Computed values

DFT (PBEsol) gives W4NiIr5Co6 [P1] (close pair) a DOS within ~0.4 eV of E_F of 0.760 states/eV per atom, a spin polarization P close to the Fermi level of -2.10 %, a net μ_spin per cell of 3.83 μB and a maximum local spin moment of 0.683 μB.
EAM (force field) gives tetragonal PtNiCo8Pd2Cu4 [No. 139] (remark: doubtful: it relaxed to a cell whose proportions differ from the given one's by over 8%) a transverse acoustic velocity v_T in polycrystalline form of 2.321 km/s and a θ_D^el of 340.0 K.
r²SCAN+SOC gives antimony incorporated on the niobium sublattice (SbNb) (next to 2 C and 4 N) in tetragonal Nb3TiC2N2 [No. 139] (1 in 12) (remark: doubtful: it includes the strain energy of another functional's geometry) an energy of substitution of 6.00 eV.
r²SCAN+rVV10 gives a neutral fluorine monovacancy (VF) (site 3 of 3) in monoclinic CrInScF6 [No. 5] (27-atom cell) a net μ_spin per cell of 13 μB and a maximum local spin moment of 3.504 μB.
DFT (PBEsol) gives the (110) surface of tetragonal Pt2CoFe2Mn [No. 99] (5.6 Å film) a magnetization M of 1.88 μ_B/atom.
hybrid DFT (HSE06) gives rhombohedral ordered Mg0.8Zn0.2Se [No. 160] an enthalpy of formation of -1.30 eV/atom.
r²SCAN+rVV10 predicts that the (11-20) surface of rhombohedral Zr2C [No. 166] (5.0 Å film) has a vacuum work function of 3.21 eV.
r²SCAN+D3(BJ) gives monoclinic ordered Hf0.5Zr0.5SSe [No. 11] a volume of 24.1 Å^3/atom.
BEEF-vdW gives a thin film exposing the (100) face of SnPd2Pt2 (about 9 Å thick ({100} on the underlying tetragonal axes), with Cu for the outermost Pd) a DOS within ~0.2 eV of E_F of 0.483 states/eV per atom.
DFT (r2SCAN) predicts that the (110) surface of tetragonal Ga3Co2V [No. 123] (5.9 Å film) (remark: doubtful) has a calculated bandgap of 0.00 eV.
DFT (r2SCAN) gives a neutral P-on-Se antisite in CuGePSe [R3m] (28-atom cell, from the pure elements) an E_f of 0.65 eV.
r²SCAN+SOC gives germanium incorporated on the aluminum sublattice (GeAl) in monoclinic Pb2AlZr5 [No. 15] (1 in 4) a DOS within ~0.4 eV of E_F of 0.850 states/eV per atom.
RS-DDH gives tetragonal InBa3S4Cl [No. 140] a calculated largest gap near E_F of 4.296 eV and a calculated gap between the highest occupied and lowest unoccupied levels of 4.296 eV.
optPBE-vdW predicts that a neutral cobalt monovacancy (VCo) in cubic Co2Rh [No. 227] (24-atom cell, Co-rich) (remark: doubtful: it includes the strain energy of another functional's geometry) has an E_f of 0.31 eV.
hybrid DFT (HSE06) predicts that aluminum incorporated on the germanium sublattice (AlGe) in stannite CoCu2GeS4 (1 in 4) (remark: not the ground state; doubtful: the moment doesn't fit the electron count, so bands are partly filled on this k-mesh) has a calculated largest gap near E_F of 1.199 eV, a calculated gap between the highest occupied and lowest unoccupied levels of 0.000 eV, a net μ_spin per cell of 12 μB and a maximum local spin moment of 2.506 μB.
r²SCAN+SOC gives the (100) surface of monoclinic In2Ag3Au4 [No. 12] (8.8 Å film) a calculated bandgap of 0.00 eV.
hybrid DFT (HSE06) predicts that Pb substituting for Na (site 1 of 2) in Na2InRhO4 [P2/m] (1 in 8) (remark: doubtful: it includes the strain energy of another functional's geometry) has an energy of substitution of 4.07 eV.
PET-OMat-S (machine-learned potential) gives the (100) surface of orthorhombic CoRuTi2Si2 [No. 31] (5.7 Å film) a surface energy γ of 2.30 J m-2.
MS-B86bl gives the (10-10) surface of hexagonal Al3PtY3Si2 [No. 189] (5.9 Å film) (remark: doubtful: it includes the strain energy of another functional's geometry) a surface energy γ of 1.19 J m-2.
hybrid DFT (HSE06) gives rhenium incorporated on the scandium sublattice (ReSc) in rocksalt ScSe (25% Re) a DOS within ~0.4 eV of E_F of 0.458 states/eV per atom.
DFT (PBEsol) predicts that Pt substituting for Cu (next to 3 Ca and 6 Mg) in CaMgCu [P31m] (1 in 18) has an energy of substitution of -2.05 eV.
rev-vdW-DF2 predicts that monoclinic Ga6PAs4Sb [No. 8] has a calculated gap between the highest occupied and lowest unoccupied levels of 0.000 eV.
BEEF-vdW gives lutetium incorporated on the titanium sublattice (LuTi) in cubic SnTi3 [No. 221] (1 in 24) a DOS within ~0.4 eV of E_F of 1.498 states/eV per atom.
hybrid DFT (HSE06) gives tetragonal ordered PdPtSi0.25Ge0.75 [No. 107] a volume of 15.6 Å^3/atom.
hybrid DFT (HSE06) predicts that the (110) surface of cubic GaRbCs2F6 [No. 225] (12.9 Å film) has a calculated bandgap of 6.98 eV.
DFT (r2SCAN) predicts that monoclinic ordered Ba0.2Ca0.8Se [No. 12] has an enthalpy of formation of -2.30 eV/atom.
hybrid DFT (HSE06) gives tetragonal Pd3FeTi4 [No. 123] a calculated bandgap of 0.00 eV.
SCAN gives rhombohedral YNa2KCl6 [No. 146] (remark: doubtful: it includes the strain energy of another functional's geometry) an enthalpy of formation of -2.36 eV/atom.
DFT (r2SCAN) gives a neutral Mo-on-Nb antisite in Nb3Mo3PtAl [R3] (32-atom cell) a DOS within ~0.4 eV of E_F of 1.005 states/eV per atom.
TM predicts that a neutral O vacancy (next to 1 Ca, 3 O and 3 Rh) in Ca2Rh3AgO8 [R3m] (56-atom cell, from the pure elements) (remark: doubtful: it includes the strain energy of another functional's geometry) has an E_f of 3.22 eV.
BLYP predicts that tetragonal InPt2Ti2Sb [No. 122] has a calculated bandgap of 0.76 eV.
hybrid DFT (HSE06) gives the (11-20) surface of MgCrF6 [P312] (9.6 Å film) (remark: doubtful: this k-mesh is coarse for a metal) a valence band maximum below the vacuum level of 9.48 eV.